First-principles data

Crystal, Symmetry, System, Method, Remark, Result
pair of neutral K and Mn atoms in vacuum, -, "lowest electronic state found, head-on collision, by centre-of-mass energy", scalar-relativistic ωB97M-V, not checked against measurements, minimum approach distance at an energy of 1000 eV 0.4872 Å; minimum approach distance at an energy of 3000 eV 0.3261 Å
tetragonal (P4mm) PbTiO3(001) sandwiched between RuO2-terminated SrRuO3(001) electrodes under short-circuit conditions, -, "17 cation planes thick, ending in PbO, cubic perovskite SrRuO3 strained to fit the film, abrupt single-domain model, with Ba in place of all the outermost cations at its top interface, polarized toward the top interface", RPBE on r2SCAN+rVV10 geometries, "not checked against measurements; carriers spilled into the film in r2SCAN+rVV10, so barriers and fields reflect a pinned band edge, not the interface", out-of-plane internal field E_int in the film (positive if parallel to the polarization) -3.8 MV/cm
the aqueous reaction SiF2(OH)(CH3) + HF → CH4 + SiF3(OH), -, "undissociated molecules at 1 mol/L in pure water, no explicit solvent", r2SCAN-D4/SMD//B3LYP-D4, checked against only a few measurements; the continuum hydrates HF too weakly, change in Gibbs energy on reaction at 25 °C -116.0 kJ mol⁻¹
the reaction O2* → 2 O* on Rh(111) precovered with 1.3 (Cp) per nm², -, 1.57 nm² cell, r2SCAN+rVV10//rev-vdW-DF2, the same calculation in rev-vdW-DF2 missed its lab check on clean surfaces' barriers; the slab's lower magnetic state isn't used; the clean surface's value is doubtful; the clean surface's cell may differ in width, "coverage-induced shift of the transition-state energy from its clean-surface value, both relative to the gas phase -0.16 eV"
germanium-doped 4H-SiC (P6_3mc) containing 3.0×10²¹ cm⁻³ of substitutional Ge_Si (6.25% of that sublattice), -, "periodic array of neutral dopants, site beside 4 C (hexagonal), at the undoped r2SCAN lattice, site symmetry 3m, no spin-orbit coupling", LAK on r2SCAN geometries, "not checked against measurements; another form is close in energy, and other methods may prefer it", impurity scattering potential for electrons (rms matrix element times cell volume) at q = 1.18 Å⁻¹ and 0.00 eV from the conduction band edge 11 eV Å³
4H-SiC, P6_3mc, "(O_i–N_i) defect complex, 4H polytype, charge 0, spin 1/2, about Cs symmetry, nucleus: C with 4 Si at 1.84 to 1.93 Å, 3.14 Å from the atom with the most spin, mean of 2 alike", HSE, this charge is never the stable one, isotropic ¹³C hyperfine coupling constant 26.7 MHz; anisotropic ¹³C HFC A_aniso (A∥ = A_iso + 2A_aniso) 3.92 MHz; spin density integrated over the atom's Voronoi cell 0.036 electrons; local s-channel spin population (PAW-sphere projection) 0.004 electrons; Np↑ − Np↓ in the atom's PAW sphere 0.021 electrons
CH4 on fluorinated wurtzite ZnO(10-10) with 11.9 F/nm², -, "coverage 0.75 per nm², intact", HSE06-D3//r2SCAN+rVV10, "not checked against measurements; the surface is metastable, as it has a lower form", E_ads (negative for stable adsorption) -0.19 eV
amorphous InGaZnO4, -, "O atom (bonded to 2 In and 2 Zn; 3.98 Å from the defect) at an O vacancy (charge +2; the missing O was bonded to 2 In and 2 Zn; nearest metals Zn at 2.2 Å, In at 2.4 Å, In at 2.4 Å, Ga at 3.0 Å and Zn at 3.5 Å)", r²SCAN, such values missed their lab check; a learned potential made the glass; includes a lasting rearrangement of the glass, C_Q(¹⁷O) -2.35 MHz; ηQ 0.25
"Ir(H) Σ11 (113)/[1-10] symmetric tilt grain boundary, fcc Ir host with H at the boundary", -, one solute atom per 0.86 nm², RPBE, only its sign in r2SCAN was checked against measurements, "ΔW_sep per solute atom (Rice-Wang), as-cleaved solute site, negative for embrittlement -1.22 eV"
diffusion of the Si self-interstitial along the Σ11 (113)[1-10] symmetric tilt grain boundary in fluorite CoSi2, -, -, GGA-PBEsol, not checked against measurements; may depend on the cell's width, activation energy for migration along [1-10] 1.11 eV; activation energy for migration along [33-2] 1.11 eV
V_O near the SiO2/4H-SiC(11-20) interface, -, 0.6 Å into the amorphous SiO2 from interface 1, HISS, one site in one model; the same calculation in HSE06 missed its lab check, "ε(+2/+1) − E_VBM, 4H-SiC 0.33 eV; ε(+1/0) − E_VBM, 4H-SiC 0.33 eV"
HfO2, Pca21, "As on O's site, on the 4a site with 3 Hf + 1 O neighbours at a mean 2.21 Å, with the pure elements as reservoirs", HSE, not checked against measurements, "formation energy with the Fermi level at midgap 9.26 eV; most stable charge state with the Fermi level at midgap 1 e; E_f(q = +3, EF = E_VBM) 1.10 eV; E_f(q = +1, EF = E_VBM) 6.23 eV; E_f(q = 0, EF = E_VBM) 9.53 eV; E_f(q = -1, EF = E_VBM) 12.88 eV"